Simulation summary

Task: estimate the ωB97X-D3(BJ) result for the pre-reaction complex of the gas-phase protolysis ScCl3 + (CH3)2NNH2 → Sc(CH3N(CH3)NH)Cl2 + HCl (singlet).
Answer: Sc-Cl distance (bond that the reaction breaks) 2.33 Å, Sc-Cl Mayer bond order (bond that the reaction breaks) 0.94, H-N distance (bond that the reaction breaks) 1.02 Å, H-N Mayer bond order (bond that the reaction breaks) 0.94, Sc-N distance (bond that the reaction forms) 2.22 Å and Sc-N Mayer bond order (bond that the reaction forms) 0.61